Calculated properties

CaMg2AsN in P4/mmm / r²SCAN / shear elastic modulus: 69.6 GPa / Young modulus: 163 GPa / Poisson ratio: 0.17 / mass density: 3.46 g/cc / bulk modulus −V(∂P/∂V): 82.2 GPa / Ranganathan–Ostoja-Starzewski anisotropy index: 0.22
Ca8RhZn2 in C2/m / r²SCAN / optical absorption per unit volume of a small spherical particle in water between 400 and 700 nm: 40 μm²/μm³ / optical absorption per unit volume of a small spherical particle in water between 700 and 1350 nm: 7.7 μm²/μm³
LaIr2Al2 in P4/nmm, no. 129 / r²SCAN / unscreened intraband plasma energy: 3.82 eV / unscreened plasma energy (minimum over polarisation directions): 3.33 eV / energy of the lowest plasmon mode: 15.69 eV / solar absorptivity of the opaque material: 44 % / visible light transmission (VLT) through a 10 nm film: 20 % / width of the photon-energy range with hyperbolic dispersion: 0.00 eV
CaLa3P4 in Pm-3m, no. 221 / r²SCAN+rVV10 / R at λ = 450 nm: 26 % / R at λ = 550 nm: 25 % / R at λ = 633 nm: 24 % / R at λ = 650 nm: 24 %
nickelbischofite (NiCl2·6H2O) / HSE06 / calculated minimum direct band gap: 5.47 eV
Y3FeAl3Ge2 in P-62m, no. 189 / r²SCAN / antiferromagnetic ordering temperature: 192 K / magnetic transition temperature (MFA): 901 K / Curie–Weiss θ: -1060 K / total magnon bandwidth W_mag: 215 meV / spin-wave velocity v_sw (maximum): 130 km s⁻¹ / lowest magnon velocity: 28 km s⁻¹
Sr2LaPd4Sn3 in P-4m2 / r²SCAN / unscreened intraband plasma energy: 3.08 eV / unscreened plasma energy (minimum over polarisation directions): 1.73 eV / energy of the lowest plasmon mode: 11.90 eV / plasmonic FOM (−Re ε/Im ε) at 633 nm: 0.33 / solar absorptivity of the opaque material: 45 % / visible light transmission (VLT) through a 10 nm film: 40 %
Y2RuGaC in P4/mmm, no. 123 / r²SCAN / shear elastic modulus: 59.5 GPa / Young modulus: 153 GPa / Poisson ratio: 0.28 / mass density: 6.32 g/cc / bulk modulus −V(∂P/∂V): 111 GPa / Ranganathan–Ostoja-Starzewski anisotropy index: 1.5
ordered InSb0.75As0.25 in P-43m, no. 215 / r²SCAN+rVV10 / average Bader charge of In: 0.60 e / average Bader charge of Sb: -0.54 e / average Bader charge of As: -0.80 e
ScMgGa3 in Cmcm, no. 63 / r²SCAN / minimum Ga–Ga interatomic distance: 2.45 Å / NN Mg–Ga separation: 2.78 Å / NN Sc–Ga separation: 2.96 Å
RbCaInCl4 in I4mm, no. 107 / HSE06 / calculated minimum direct band gap: 4.46 eV / bandgap calculated with spin–orbit coupling (SOC): 4.42 eV
V12PdPt3 in Pmmm / r²SCAN / main component V_zz of the EFG tensor at Pd: 0.73 ×10²¹ V/m² / EFG asymmetry parameter η at the Pd site: 0.79 / Pd quadrupolar coupling constant C_Q (absolute value): 11.7 MHz / highest NQR transition frequency for Pd: 3.19 MHz